DFT results

| formula | symmetry | method | calculated band gap [eV] | experimental value |
|---|---|---|---|---|
| emplectite (BiCuS<sub>2</sub>) | - | HSE06 | 1.32 | band gap = 1.65 eV (approximate value) |
| Y<sub>3</sub>Al<sub>2</sub>Si<sub>4</sub> | #187 | r2SCAN | 0.00 | - |
| Hg<sub>3</sub>SO<sub>4</sub> | #5 | HSE06 | 2.31 | - |
| KNb(BO<sub>3</sub>)<sub>2</sub> | #148 | HSE06 | 4.33 | - |
| BrCl3 | P21 | HSE06+D3 | 3.02 | - |
| Si<sub>8</sub>BAs | #82 | r2SCAN | 0.54 | - |
| HgGe(BO<sub>3</sub>)<sub>2</sub> | #148 | HSE06 | 3.92 | - |
| MoRe<sub>2</sub>Se<sub>4</sub> | #2 | HSE06 | 1.71 | - |
| NbTeCl<sub>3</sub> | #5 | HSE06 | 1.83 | - |
| beta-Si<sub>3</sub>N<sub>4</sub> | - | HSE06 | 5.78 | Si3N4 (amorphous): band gap = 5.0 eV (298 K) |
| ThSe<sub>2</sub> | #38 | HSE06 | 0.96 | - |
| K<sub>2</sub>Na<sub>2</sub>BaSb<sub>2</sub> | #160 | HSE06 | 1.46 | - |
| Li<sub>2</sub>SrMgSb<sub>2</sub> | #156 | r2SCAN | 1.19 | - |
| NaCdP | P63/mmc | HSE06 | 1.10 | - |
| yellow TlI | - | HSE06 | 2.65 | band gap = 2.8 eV |
| SrMgSi | #62 | HSE06 | 0.33 | - |